First-principles data

Within PET-MAD-S 1.6 (machine-learned potential), N8 Sc5 Y3 (space group P4mm, #99) is found to have a formation energy of -2.07 eV/atom.
Within rVV10, Ga2 Mg1 Te4 (space group R-3m, #166) (remark: doubtful: differences from other cells or methods may come from unequal k-meshes, smearings or other settings; without LO-TO splitting) is found to have a highest optical phonon frequency at Γ of 236 cm⁻¹.
Within r²SCAN, Ni1 Pt2 Ti1 (space group P4/mmm, #123) (constrained to the ZrPt2Ni lattice) is found to have a net magnetic moment μ of 0.00 μB/atom.
Al1 Ir1 Rh1 Zn1 (space group F-43m, #216) (-1.6% biaxial strain parallel to (110)) was studied in HSEsol+SOC, where its computed VBM–CBM gap equals 0.00 eV.